Computed values

With ωB97X-D3(BJ), we obtain for gaseous SnF4(py)⁺ (doublet, in loosely held pieces, cation of: tetrafluoro(pyridine)tin) a minimum Sn-F distance of 1.865 Å and an interatomic distance d(Sn-N) of 3.758 Å.
With ωB97X-D3(BJ), we obtain for gaseous SnF4(OH2)⁺ (doublet, in loosely held pieces, cation of: aquatetrafluorotin) (remark: DFT may falsely share the charge between the ion's pieces) a minimum Sn-F distance of 1.858 Å and an interatomic distance d(Sn-O) of 4.204 Å.
With ωB97X-D3(BJ), we obtain for gaseous SnF4(NMe3)⁺ (doublet, in loosely held pieces, cation of: tetrafluoro(trimethylamine)tin) a minimum Sn-F distance of 1.866 Å and an interatomic distance d(Sn-N) of 4.249 Å.
With ωB97X-D3(BJ), we obtain for gaseous SnF4(OMe2)⁻ (doublet, in loosely held pieces, anion of: (dimethyl ether)tetrafluorotin) a minimum Sn-F distance of 1.952 Å and an interatomic distance d(Sn-O) of 4.887 Å.
Calculations on gaseous SnF3(NH2)⁻ (doublet, anion of: amidotrifluorotin) with ωB97X-D3(BJ) yield a min. Sn-F distance (centre to ligand) of 1.962 Å, a longest center-to-ligand Sn–F distance of 2.043 Å, an interatomic distance d(Sn-N) of 2.046 Å, a minimum bond angle θ(F–Sn–F) of 95 degrees, a maximum bond angle θ(F-Sn-F) of 167 degrees and a min ∠F-Sn-N of 92 degrees.
Calculations on gaseous SnF4(NHMe2) with PBE0-D3(BJ) yield a closest Sn-F separation between the central atom and its ligands of 1.897 Å, a longest tin-fluorine distance from centre to ligand of 1.916 Å, a Sn-N bond length (central atom to ligand) of 2.250 Å, a partial charge on the central Sn from IAO population analysis of 2.11 e and a q<sub>Bader</sub>(Sn), central atom of 2.69 e.